DFT results

PBE+SOC gives C$_3$Ge$_2$Si$_5$ (No. 119) (biaxially strained by +1.6% in the (001) plane) a density of electronic states g(E) within roughly 0.2 eV on either side of the Fermi level of 0.191 states/eV per atom. PBEsol gives FeAs2 (Pnnm) (remark: doubtful: the gap is so narrow that the bands may be inverted) a direction-averaged hole mass m$_h$ (harmonic mean) of 0.621 mₑ. PBE gives GdGa3O6 (R3) a density of 6.872 g cm⁻³, an average nearest-neighbor distance ⟨d$_{NN}$⟩ of 1.991 Å, a unit cell dimension a of 5.275 Å, a lattice constant c of 13.91 Å and an avg. NN distance at the Gd site (6 neighbors) of 2.344 Å. PBEsol0 predicts that defect chalcopyrite CdIn$_2$Te$_4$ has a computed smallest valence-to-conduction band gap at the same k-point of 2.082 eV. Measurements on it find a smallest direct gap of 1.25 eV (293 K, unpolarized, optical absorption). PET-MAD-S 1.6 (machine-learned potential) gives InO$_6$Pb$_2$Sb (No. 123) a lowest Γ-point phonon frequency excluding acoustic modes (imaginary reported as negative) of -122.6 cm-1. r2SCAN predicts that CdS (No. 186) has a computed smallest valence-to-conduction band gap at the same k-point of 1.453 eV. Experiment gives CdS (sphalerite, F-43m) a band gap of 2.42 eV (298 K). r2SCAN+rVV10 predicts that NbPtSe4 (P2/m) has a density of electronic states g(E) within roughly 0.2 eV on either side of the Fermi level of 0.559 states/eV per atom. r2SCAN gives Ta2V3Mo3 (Pmm2) a density of electronic states g(E) within roughly 0.2 eV on either side of the Fermi level of 1.009 states/eV per atom.